Q: What does LAK ΔSCF on r²SCAN geometries give for a W atom (bonded to 1 O at 2.05 Å and 10 W at 2.70 to 3.21 Å; bonded to the added O; 4.4 Å into the electrode from the electrode's other outer plane) at interstitial O (3.6 Å into the electrode from the electrode's outer plane) in a stack of amorphous SiO2 sandwiched between W(110) electrodes with 1.8 additional O atoms/nm² (remark: atoms' shifts narrowly missed their lab check; one small model of the interface; the stack has a lower, rebuilt form)?
A: The core-level W 4f binding-energy shift (relative to the same atom without the defect) is 0.27 eV.

Q: What does HSE06 ΔSCF on HSE06+D3(BJ) geometries give for a W atom (bonded to 1 H at 1.86 Å and 5 Se at 2.50 to 2.53 Å; bonded to the added H; 3.1 Å into the monolayer WSe2 from the other interface) at a Se vacancy with added 2 H (charge -1; spin moment 1 μB; 2.0 Å into the monolayer WSe2 from the interface) in a stack of a-HfO2 on monolayer WSe2 (remark: atoms' shifts narrowly missed their lab check; one small model of the interface; the mean of any spin-split line)?
A: The core-level W 4f binding-energy shift (relative to the same atom without the defect) is -0.61 eV.